Computed values

When an N atom (bonded to 1 Al at 1.86 Å and 3 Ga at 1.96 to 1.99 Å; 2.4 Å from the defect's centre; 4.1 Å into the Al0.25Ga0.75N from the interface at the N face (000-1) of GaN) at interstitial H (charge -1; 5.4 Å into the Al0.25Ga0.75N from the interface at the N face (000-1) of GaN) in a stack of Al$_{0.25}$Ga$_{0.75}$N coherently grown on (0001)-oriented GaN is calculated with HSE06 ΔSCF (remark: atoms' shifts narrowly missed their lab check; one small model of the interface; the alloy is an ordered stand-in; includes this model's interface dipole), the N 1s core-level shift relative to the mean binding energy inside defect-free GaN is -0.70 eV.

We ran PBE0-D3(BJ) on gaseous Ga(NMe2)2(OiPr) and found that its Ga-N bond distance, center to ligand is 1.803 angstrom, its Ga-O bond distance, center to ligand is 1.783 angstrom, its IAO atomic charge at the Ga center is 1.03 e and its Bader charge of the central Ga atom is 1.73 e.

When the Ti$_{Si}$ defect in 4H-carborundum (quasi-cubic Si site, spin moment 0 μB in charge state 0 and 1 μB in charge state -1) is calculated with DD-r2SCAN, the total mass-weighted distortion ΔQ (0/-1) is 0.85 amu^½ Å and the max. atomic displacement, 0/-1 is 0.08 angstrom.

We ran r²SCAN on an O atom (bonded to 2 In and 1 Ga; 3.75 Å from the defect) at interstitial H (charge +1; as a hydroxyl; nearest metals In at 2.5 Å, In at 2.5 Å, Zn at 2.6 Å, In at 2.7 Å and In at 2.7 Å) in amorphous InGaZnO4 of low density (4.75 g/cm³) (remark: not checked against measurements; a learned potential made the glass; without the cell's charged background, about 0.2 eV higher per unit of positive charge; with the core hole its sign may differ) and found that its initial-state contribution to the O 1s binding energy shift from the average over O atoms in the defect-free film is -0.04 eV and its initial-state O 1s core-level shift (CLS) from the same atom's binding energy in the pristine structure is 0.30 eV.

We ran r2SCAN+rVV10 on a C atom (in a molecule with no bond to the surface; bonded to 2 C and S) of intact adsorbed PhSH on amorphous SiO2 with 4.1 OH per nm² (coverage 0.69 per nm²) (remark: one small patch, and a learned potential made the glass; the surface is metastable, as it has a lower form) and found that its interatomic distance between bonded C atoms is 1.39 angstrom, its carbon–sulfur bond length is 1.77 angstrom and its height relative to the topmost heavy atom of the surface before adsorption is -0.1 angstrom.

We ran r2SCAN+rVV10 on 2,2,6,6-tetramethyl-3,5-heptanedione (enol) adsorbed on bare Ru(0001) (associative (non-dissociative) adsorption at 0.63 nm⁻²) and found that its shortest bond from adsorbate O to surface Ru is 2.03 angstrom, its shortest bond from adsorbate C to surface Ru is 2.14 angstrom, its shortest bond from adsorbate H to surface Ru is 2.02 angstrom, its largest C-O bond length change upon adsorption is 0.135 angstrom, its largest C-C bond length change upon adsorption is 0.080 angstrom and its largest C-H bond length change upon adsorption is 0.030 angstrom.

We ran RPBE//rev-vdW-DF2 on *AlClF → *AlF + *Cl on the Al/Ni-terminated NiAl(110) facet (remark: the saddle has no imaginary mode on a rigid slab) and found that its energy barrier for the surface reaction from the adsorbed initial state is 0.72 eV.

We ran r²SCAN on the Mg$_{Al}$ defect in YAl$_{3}$N$_{4}$ [Cm] (atomically ordered alloy, substitution at the 2a Wyckoff site, 4 neighbouring N atoms, average site–N distance 1.95 Å) and found that its Q$_{Bader}$(Mg), q = +1 is 1.69 e and its Q$_{Bader}$(Mg), q = -1 is 1.69 e.